{"compound": "MoCl5 adsorbed on bare α-quartz SiO2(0001), closed by siloxane bridges", "system": "coverage 0.70 per nm², intact", "method": "ωB97M-V//r2SCAN+rVV10", "remark": "not checked against measurements", "adsorption energy, defined as E(adsorbate/surface) − E(surface) − E(free adsorbate) [eV]": -0.53}